Crystal & System & Method & Remark & ΔE$_{el}$(separated reactants → TS4, Ti–O scission) [kJ/mol] \\
\hline
Ti–O bond cleavage in Ti(OH)$_{3}$-OTi(OH)$_{3}$ (a cluster model of TiO$_{2}$) by H$_{2}$O$_{2}$ in aqueous solution with the reagent's O–O bond left intact & 3 further explicit waters, etchant at 1 mol/L, a path on which the metal first binds the new group & ωB97M-V/SMD//B3LYP-D4 & this method missed its lab check; includes the metal's uptake of water; the metal may hold too few waters; forms with a further bridge, which can be much lower, were left out & -71.6 \\